crystal, symmetry, system, functional, remark, result
clean Si(001)-(2×1) apart from the reaction site, -, "reaction SiH2Cl* → SiHCl* + H* (decomposition of an adsorbed fragment; the group's H moves to a surface Si atom that is three or more bonds from its site, and its Si atom bonds to a surface Si atom that is two bonds from its site) at the two atoms of one dimer (Si-SiH2Cl and Ge-Cl), surface supercell of 2.36 nm²", HSE06-D3(BJ)//r²SCAN+rVV10, not checked against measurements; a bare dimer is flat rather than buckled in some state; the reference surface relaxed to a lower form, reaction energy (ΔE_rxn) -0.47 eV
wurtzite AlN, P63mc, "O on N's site next to Y on Al's site, charge +1", r2SCAN meta-GGA, -, atoms-in-molecules (AIM) charge of one aluminum atom 3.4 Å from the defect's center 2.40 e; average Bader charge of 2 N atoms 3.5 Å from the defect center -2.40 e; average Bader charge of 2 N atoms 3.8 Å from the defect center -2.39 e; atoms-in-molecules (AIM) charge of one aluminum atom 4.7 Å from the defect's center 2.40 e
the reaction O2* → 2 O* on Rh(211) precovered with 1.7 acac per nm², -, "1.78 nm² cell, acac: acetylacetonate", harmonic transition-state theory on optB88-vdW//rev-vdW-DF2, the same calculation in rev-vdW-DF2 missed its lab check on clean surfaces' barriers; an adsorbed state may be short-lived, log10 of the rate constant of the forward reaction in s⁻¹ at 200 °C 11.5; log10 of the rate constant of the forward reaction in s⁻¹ at 300 °C 11.8; log10 of the rate constant of the forward reaction in s⁻¹ at 400 °C 12.0
4H-SiC, P63mc, "Ti on Si's site next to interstitial C, 4H polytype, charge +1, spin 1/2, on the quasi-cubic site of Si, about Cs symmetry, nucleus: C with 3 Si at 1.84 to 1.86 Å and 1 Ti at 2.02 Å, 2.89 Å from the atom with the most spin", r²SCAN on HSE06 geometries, this charge is never the stable one, spin density integrated over the atom's Voronoi cell 0.054 electrons
a free-standing (101) film of 6 cation layers cut from tetragonal (P42/nmc) ZrO2, -, "indexed on a 3.6 × 3.6 × 5.2 Å cell, bare, doped with 1 Ce for Zr per 45 Å² cell, dopants in the outermost cation layer", r²SCAN+rVV10, not checked against measurements, "average change in bond vectors upon doping, cation layer 1 counted from the surface near the dopants 0.17 Å; average change in bond vectors upon doping, cation layer 2 counted from the surface near the dopants 0.03 Å; average change in bond vectors upon doping, cation layer 3 counted from the surface near the dopants 0.01 Å; average change in bond vectors upon doping, cation layer 4 counted from the surface near the dopants 0.01 Å; average change in bond vectors upon doping, cation layer 5 counted from the surface near the dopants 0.01 Å; average change in bond vectors upon doping, cation layer 6 counted from the surface near the dopants 0.04 Å"
bare (100) face of TiN, -, "C atom (bonded to N and 4 Ti of the surface) of reacted CF (split into C (on N and Ti) and F (on Ti)), adsorption density 0.86 nm⁻²", RPBE ΔSCF on r²SCAN+rVV10 geometries, not checked against measurements; other products may be lower, C 1s BE shift from C with 4 bonded H neighbors in CH4 vapor (WF of the adsorbate-free surface added) -4.92 eV
TaN, "P-62m, No. 189", aluminum hopping between interstitial positions, r2SCAN meta-GGA, not checked against measurements; may not be converged with the cell's size; a lower path may be missing, "transition-state solution energy of Al, highest saddle, vs. elemental bulk Al 10.16 eV"
"half a monolayer of O in threefold-hollow sites on Mo(110), 2×1", -, "band of the antisymmetric Mo-N stretch of NH bonded to two Mo and N (mixed with the skeletal bend at NH bonded to two Mo and N; one mode per cell) at the reacting site after the step N2H4 → NHNH2* + H* (N2H4 dissociates at a bond to H), simulation cell of 1.1 nm²", r²SCAN+rVV10, not checked against measurements; the product may have lower forms, out-of-plane IR intensity per cell 0.0 km/mol
HfO2, Pca21, "Sc on Hf's site, net spin 1 μB at charge 0 and 0 μB at charge -1", r2SCAN meta-GGA, "the same atoms are lower as another defect; from an extrapolated curve; such barriers missed their lab check, and real ones can be far lower", "classical barrier for hole capture at charge state -1 (configuration-coordinate diagram) 0.15 eV; Eb (Marcus), hole capture, q = -1 0.17 eV"
pristine Ir(111), -, "ordered monolayer of the sulfonic acid C8H18O3S (R-SO3H → RSO3* + ½ H2, R = octyl), Γ = 5.24 molecules nm⁻², 1/cell", rev-vdW-DF2, this kind of calculation missed its lab check, "monolayer height, measured from the uncoated surface's highest atom to the molecules' highest atom with H omitted 12.0 Å"
decomposition of adsorbed CC(O)O to adsorbed CO2 and adsorbed atomic carbon on the Pt(111) surface, -, -, RPBE//rev-vdW-DF2, not checked against measurements, reaction energy for separately adsorbed reactants and products -0.91 eV
NbB2, P6/mmm, "F migration by the interstitial mechanism, in the fastest direction, within the (001) plane", RPBE + harmonic transition-state theory on rescaled r²SCAN geometries and vibrations, "not checked against measurements; the real crystal is probably full of vacancies, unlike this ideal one; most of the impurity would be trapped at vacancies, so a measured diffusivity would be lower", log10 of the diffusion coefficient in m²/s at 100 °C -12.3; log10 of the diffusion coefficient in m²/s at 400 °C -9.9; log10 of the diffusion coefficient in m²/s at 800 °C -8.8; apparent activation energy of the diffusion coefficient at 400 °C 0.40 eV; common logarithm of the diffusion frequency factor D₀ in m²/s at 400 °C -6.9
monoclinic ZrO2, -, "fluorine-nitrogen pair (F_O–N_O), charge +1, spin 1/2, on the O site with 3 Zr at a mean 2.09 Å and the O site with 3 Zr at a mean 2.09 Å, about C1 symmetry, nucleus: F with 3 Zr at 2.17 to 2.35 Å, part of the defect, 2.6 Å from the atom with the most spin", PBEsol on HSE06 geometries, this charge is never the stable one, spin density integrated over the atom's Voronoi cell 0.000 electrons
O-modified Ge(100) (1.6 O atoms/nm² added to the clean p(2×2) buckled-dimer surface), -, "recoil ejection of Ge from the surface, kick along the outward normal to Ge, 3 Ge-Ge and 2 Ge-O bonds to the surface, 0.82 Å below the highest atom, 1.28 nm² cell at 0 K", r²SCAN molecular dynamics, this method missed its lab check on differences between elements' cohesive energies, "ejection threshold energy, Ge leaving as GeO 5.84 eV"
zinc-blende AlAs, F-43m, "interstitial P, charge -1", DFT (PBEsol), "from a small supercell, whose images affect the defect strongly", smallest eigenvalue of the on-site force-constant matrix of P 6.2 eV/Å²; on-site force constant of P along the intermediate principal axis 7.0 eV/Å²; on-site IFC of P (stiffest axis) 16.5 eV/Å²
ZnInGaO4, R3m, "Mn on Ga's site, ordered model, neutral, 4 unpaired electrons, 1e20 defects/cm³, 300 K, relaxation-time approximation", r²SCAN + T-matrix and Boltzmann transport, "this method missed its lab check; leaves out scattering by the defect's spin or reorientation; the real, disordered material conducts heat much less well", frequency up to which the spectral thermal conductivity integrates to 50% of κ_lat 1.8 THz; MFP below which phonons contribute 50% of the lattice thermal conductivity 160 nm
MoC, "P-6m2, No. 187", "vacancy-mediated migration of silicon, substitutional on the C site, paired with V_C", optB86b-vdW on r²SCAN geometries, not checked against measurements; activation energies built on it missed their lab check, "activation energy for migration within the (001) plane 2.41 eV; upper bound on the 3D migration barrier 5.12 eV; highest transition-state energy among the impurity hops, referenced to the ground-state impurity–vacancy complex 1.73 eV"
reaction Co(iPr-amd)2* → Co(CH3CH(CH3)NC(CH2)NCH(CH3)CH3)(iPr-amd)* + H* on Si-terminated CoSi2(111) precovered with 6.1 Co per nm², -, "1.49 nm² cell, iPr-amd: N,N'-diisopropylacetamidinate", optB88-vdW//rev-vdW-DF2, the same calculation in rev-vdW-DF2 missed its lab check on clean surfaces' barriers; the program warned about an electronic state; the clean surface was searched harder than the layer; it binds differently on the clean surface, "transition-state destabilisation relative to the clean surface, both energies referenced to the gas (positive = less stable) -1.14 eV"
W_4 on clean GaN(10-10), -, "lowest total energy among the structures sampled, no cluster-surface reaction", DFT (PBEsol), the same calculation in r2SCAN+rVV10 missed its lab check; the intact adatom is only metastable; rests on an intact structure that is metastable against reacting with the surface; the flat form isn't level, energy released per atom when isolated adatoms aggregate into the cluster (positive if exothermic) 1.32 eV; E_detach (one atom to an isolated adatom) 2.11 eV
reaction Al(hfac)Cl* → AlCl* + hfac* on Al/Cu-terminated η2-CuAl(001) (axes b < c < a), -, hfac: hexafluoroacetylacetonate, rev-vdW-DF2, "the saddle has no imaginary mode on a rigid slab; the barrier may be too low, as DFT didn't follow the whole path", Al-O separation at the saddle point for the dissociating bond 4.03 Å; transition-state net Bader charge of the adsorbate -2.16 e; ΔZPE‡ (forward) -0.05 eV
elementary step (CH3)3CNH2(ad) → CH3C(CH2)(CH3)NH2(ad) + H(ad) on acac-modified Ru(0001) (ligand density 2.5 nm⁻²), -, "1.59 nm² cell, acac: acetylacetonate", harmonic transition-state theory on optB88-vdW//rev-vdW-DF2, "the same calculation in rev-vdW-DF2 missed its lab check on clean surfaces' barriers; any barrier to entering the layer is left out; may be too fast, as any rise to the separated fragments isn't counted", "common logarithm of the reaction probability per surface collision from the gas phase at 300 °C, layer blocking not included -0.2"
GaAs, -, "beryllium-vacancy pair (Be_Ga–V_As), charge +2, C3v symmetry, local vibrational mode: the highest of 2, 2-fold degenerate", r2SCAN meta-GGA, -, harmonic frequency 565 cm-1; harmonic frequency calculated in the 64-atom host supercell with one k-point 570 cm-1
one adsorbed N atom on an Ag(100) substrate, -, -, transition-state theory on RPBE with r²SCAN+rVV10's prefactor, the same calculation in r2SCAN+rVV10 missed its lab check on barriers, single-path hopping rate in the most favourable direction at 25 °C 0.50 s⁻¹; single-path hopping rate in the most favourable direction at 100 °C 210 s⁻¹; single-path hopping rate in the most favourable direction at 250 °C 200000 s⁻¹; single-path hopping rate in the most favourable direction at 400 °C 9.1e+06 s⁻¹
excess Mo atom in non-crystalline Ge2As3Se5, -, average of the lowest-energy sites of the cells, HSE06 on r²SCAN geometries, not checked against measurements; a learned potential made the glass; the guest binds to a flaw of the glass in some cells; charge or spin leaves the guest in some cells; an electronic state is unsure; inside a band, E(4+/3+) - E_VBM -0.52 eV
α-quartz SiO2, "P3221, No. 154", "phosphorus-vacancy pair (P_Si–V_Si), total spin moment of 1 μB in the 0 charge state and 0 μB in the -1 charge state, with a metastable structure in the 0 charge state", DD-r²SCAN, such values missed their lab check, FWHM at 0 K of the luminescence from electron capture by a centre of charge 0 0.87 eV
amorphous InGaO_x (In/Ga = 1/5), -, "In atom (bonded to 5 O at 2.09 to 2.20 Å), quenched structure 8, no defects", HSE06 on r²SCAN geometries, "such values missed their lab check, which had only other elements; a learned potential made the glass; the sign means little, as η is near 1", ¹¹⁵In C_Q 257 MHz
TiSi2, "Fddd, No. 70", "rhenium at the titanium position, rich limits from the elemental reference phases or the onset of spontaneous vacancy formation, neglecting secondary compound phases", r2SCAN meta-GGA, not checked against measurements, heat of solution of bulk rhenium at the Ti-rich limit 0.42 eV; heat of solution of bulk rhenium at the Si-rich limit -1.16 eV
otherwise clean Si(001)-2×1, -, "band of the Si-Cl stretch of Cl bonded to Si (one mode per cell) at the reacting site before the step Cl* + H* → HCl(g) (at neighbouring atoms of two dimers in one row (Si-Cl and C-H)), 2.4 nm² cell", r²SCAN+rVV10, -, harmonic vibrational frequency 503 cm-1; vibrational wavenumber in the harmonic approximation with hydrogen exchanged for deuterium 503 cm-1
gas-phase ion-pair formation e⁻ + ZnMe(NMe2) → ZnMe⁻ + NMe2⁺ (rearranged) + e⁻, -, -, r²SCAN-D4//ωB97X-D3(BJ), not checked against measurements, 0 K thermochemical threshold energy 8.01 eV
hydroxyl-covered (0001) face of alpha-Al2O3 with 15.3 bridged OH groups/nm², -, "band of the rock of CH3 bonded to Al (the 2nd highest in wavenumber of 3 such; 4 modes per cell) at the reacting site after the step O-SiMe3* + Al2Me6 → O-Al2Me5* + SiMe4 (earlier: SiMe3(NMe2) binds at O-H and loses NMe2 as HNMe2), simulation cell of 1.4 nm²", r²SCAN+rVV10, the product may have lower forms, contribution of the assigned motion to the band 68 %
Ga at the coincidence interface of Mo(110) with Ru(0001), -, "one solute atom per 1.05 nm², matched at 15:16 surface cells, rotated by 24.7°, Ru strained by 3% and 0.9%", DFT (PBEsol), "the same calculation in r2SCAN missed its lab check; an idealized interface, with no sites tried inside the Ru", "free-surface minus interface segregation energy per solute atom (Rice-Wang, negative = embrittling), with the solute on the Mo fracture surface -0.77 eV"
GaP, -, "cadmium-nitrogen pair (Cd_Ga–N_P), most favourable atomic arrangement for each defect charge", HSE06 hybrid DFT, not checked against measurements, "change in defect formation energy at -1.5% volumetric strain under hydrostatic deformation, charge state -1, Fermi level at the VBM -108 meV; change in defect formation energy at +1.5% volumetric strain under hydrostatic deformation, charge state -1, Fermi level at the VBM 102 meV; ΔEf at -2% biaxial strain in the (001) plane, lowest-energy defect orientation, q = -1, EF = E_VBM -259 meV; ΔEf at +2% biaxial strain in the (001) plane, lowest-energy defect orientation, q = -1, EF = E_VBM 7 meV; change in defect formation energy at -1% strain under uniaxial stress along [110] for charge state -1, most favorable orientation, Fermi level at the VBM -111 meV; change in defect formation energy at +1% strain under uniaxial stress along [110] for charge state -1, most favorable orientation, Fermi level at the VBM -6 meV"